Computed values

Within hybrid DFT (HSE06), Y2VAsO8 (I-4) is found to have an energy of mixing from YVO4 and YAsO4 in the I41/a structure of -1.014 meV/atom.